Simulation summary

When a crystal of WS2 grown at anion share 0 and a temperature of 900 °C, with tantalum doping of 10^19.3 per cm³ is calculated with VASP (PBEsol with hybrid band edges) (remark: an upper limit), the log10 of the compensating charge per cm³ is 12.